First-principles data

At the PET-MAD-S 1.6 (machine-learned potential) level, Hf2Zr2N3 (R3m) shows an atomic volume of 13.6 Å^3/atom.